Crystal  Symmetry  System  Theory  ΔE vs. the undeformed cell [meV atom⁻¹]  Average in-plane stress (tensile positive) [GPa]
Ga3PAs2  P3m1  +0.5% biaxial strain in the (0001) plane  PET-MAD-S 1.6 (machine-learned potential)  0.508  0.756